Calculated properties

transition-state theory on r2SCAN+rVV10 (no better than guessing on published processes) run on Mo(110) (bare) versus β-phase Si3N4(0001) terminated by OH at 6.0 per nm² and NH at 6.0 per nm², initial uptake of MoCl5 with no inhibitor, at 10 Pa precursor (remark: this method missed its lab check on sticking probabilities; first steps on ideal surfaces, not a film's selectivity; the limits are for a further step that takes 1 s or no time; the slab has a lower form; this approach missed its lab check on selectivity; uptake on Mo(110) may be too high; uptake on hydroxylated Si3N4 may be too high) finished: lower bound on log10 of the Mo(110):hydroxylated Si3N4 uptake-rate ratio at 250 °C = 0.0, upper bound on log₁₀(r_Mo(110)/r_Si3N4) for hydroxylated Si3N4 at 250 °C = 4.8